First-principles data

* monoclinic W4S4Se3Te (Pm): r2SCAN+D3(BJ) directional harmonic mean hole mass ⟨1/mh*⟩⁻¹ 0.794 mₑ
* PtTe2, isolated sheet, bilayer, one layer rotated by 180°, Te directly above Te: LDA ionisation energy 4.8 eV
* trigonal Zn2MgCdSe4 (P3m1): PBEsol elastic stiffness constant C33 100.6 GPa, elastic stiffness constant C44 16.24 GPa, maximum zone-centre phonon frequency ω_max of the modelled cell 306.8 cm^-1
* orthorhombic ZnMgCd2Te4 (P222_1), 2/2 superlattice: PBEsol volume per atom 32 Å³ per atom
* cubic Pd (Fm-3m): PBEsol calculated density 12.17 g/cm³, ⟨dNN⟩ 2.739 angstrom, lattice parameter a 3.873 angstrom, mean bond length at the Pd site for 12-fold coordination 2.739 angstrom; vs experimental value: density = 12 g/cm³ (near STP), a = 3.89 Å (fcc)
* 3C-Ag: PBE calculated density 10.04 g/cm³, ⟨dNN⟩ 2.933 angstrom, lattice parameter a 4.147 angstrom, mean bond length at the Ag site for 12-fold coordination 2.933 angstrom; vs experimental value: density = 10.5 g/cm³ (cubic close-packed), a = 4.08 Å
* orthorhombic InCuAuAg (Pmm2), 1/1 superlattice: MACE-MPA-0 (machine-learned potential) E_form 0.0 eV per atom
* cubic SnAlHf6 (Pm-3): r²SCAN density of electronic states g(E) within roughly 0.4 eV on either side of the Fermi level 1.028 states/eV per atom